formula & symmetry & case & functional & remark & calculated minimum direct band gap [eV] & measured \\
\hline
t-Te & - & - & LDA & doubtful: the gap is so narrow that the bands may be crossed or inverted & 0.048 & band gap 0.33 eV (0 K) \\
monoclinic HfZr₃S₂Se₆ & Pm & - & HSE03 & doubtful: the step to a band edge, which was taken from another method's bands, may not hold here & 0.729 & - \\
tetragonal Zn₂SeTe & P4̄m2 & ε_[110] = +2%, uniaxial & PBEsol+D3(BJ)+SOC & - & 0.494 & unstrained ZnSe0.5Te0.5 (alloy, F-43m): band gap 2.3 eV \\
monoclinic PbSbS₂Br & C2/m & ε_[100] = +2%, uniaxial & HSE06@PBE & - & 2.069 & - \\
rhombohedral NaLiNb₂O₆ & R3 & under biaxial strain of +3% in the (112̄0) plane, other dimensions fixed & HSE06@PBE & - & 5.922 & - \\
Sb₂S₃ & - & ultrathin sheet & HSE06@PBE & - & 2.165 & - \\
BiSbS3 & R3m & - & PBEsol & - & 0.289 & - \\
WSSe & - & ultrathin sheet, strained +2.4% along both in-plane axes & WC & - & 1.504 & - \\
monoclinic YNbO₄ & P2₁ & -1% (001) biaxial strain & PBEsol & - & 2.889 & unstrained YNbO4 (C2/c): optical gap 4.3 eV (luminescence excitation spectrum) \\
orthorhombic Li₂AgCl₃ & Immm & - & HSE06 & - & 5.306 & - \\
hexagonal Ge₃Sn₃N₈ & P6̄ & - & HSE06@PBE & - & 2.002 & - \\
cubic Ba₂ZrTiO₆ & Fm3̄m & - & GW (G₀W₀@PBE) & - & 3.716 & - \\